[r2SCAN] ordered Sc0.75Al0.25N (R-3m, no. 166), biaxial ε∥ = +2%, (0001) plane: computed smallest direct gap = 1.944 eV
[MS0] Zr2MgIn (Cmmm, no. 65): mean density of states in a window of roughly ±0.2 eV centred on EF = 0.723 states/eV per atom, mean Fermi velocity ⟨vF⟩ = 3.636 10⁵ m/s
[r2SCAN+rVV10] CaVB4 (P6/mmm): mean density of states in a window of roughly ±0.2 eV centred on EF = 0.390 states/eV per atom, orientationally averaged unscreened plasma frequency = 4.150 eV, basal-plane Drude plasma energy ħω_p = 4.631 eV, intraband plasma frequency ωp (E ∥ c) = 2.961 eV, product of resistivity and electron mean free path, averaged over directions = 11.99 10⁻¹⁶ Ω m², ρλ figure of merit for basal-plane transport = 10.07 10⁻¹⁶ Ω m²
[r2SCAN] ordered AgScS1.5Se0.5 (C2, no. 5): formation energy per atom = -1.28 eV atom⁻¹
[PBEsol] Au3GeBi2 (I4/mmm, no. 139): mean atomic volume = 23.0 Å³/atom
[r2SCAN] In2Al5P3As4 (R3m, no. 160): ρ = 3.849 g/cc, avg. NN distance rNN = 2.444 Å, lattice constant a = 4.040 Å, average of the 4 shortest interatomic distances from the Al site = 2.453 Å
[r2SCAN] ordered Hg0.4Zn0.6S0.8Se0.2 (R3m, no. 160), in the Cd2Zn3S4Se lattice: computed smallest direct gap = 0.736 eV
[r2SCAN] CdSe (Fm-3m), -1.2% biaxial strain in the (110) plane: mean density of states in a window of roughly ±0.2 eV centred on EF = 0.153 states/eV per atom, mean Fermi velocity ⟨vF⟩ = 3.133 10⁵ m/s, E_strained − E_unstrained = 2.556 meV atom⁻¹, half-trace of the in-plane stress tensor (compression negative) = -1.498 GPa
[PBEsol] ordered CoSn1.5Ge0.5 (Pn-3m, no. 224): mean atomic volume = 18.0 Å³/atom
[RS-DDH] CsCu2BiCl6 (R-3, no. 148), uniaxially strained by -3% along [0001]: computed band gap = 4.50 eV
[MS1] Nb3CrC4 (Pm-3m, no. 221), biaxial ε∥ = -1%, (001) plane: mean atomic volume = 10.6 Å³/atom
[r2SCAN] AgInSn (P63mc, no. 186): formation energy per atom = 0.07 eV atom⁻¹
[MACE-MPA-0+D3(BJ) (machine-learned potential)] Li4CuNBr2 (Immm, no. 71): mean atomic volume = 16.3 Å³/atom
[r2SCAN+D3(BJ)] ordered SbTeI0.75Cl0.25 (Cm, no. 8): ρ = 5.471 g/cc, avg. NN distance rNN = 3.000 Å, lattice constant a = 27.66 Å, unit cell dimension b = 4.247 Å, cell parameter along the c axis = 7.333 Å, β (conventional cell) = 95.01 deg
[HSE06] ordered Ba0.5Sr0.5MoO4 (Pm, no. 6): lowest optical-branch frequency at the BZ center (negative for an imaginary mode) = 39.67 cm^-1
[LDA] FePtAl2 (P4/mmm, no. 123): formation energy per atom = -0.79 eV atom⁻¹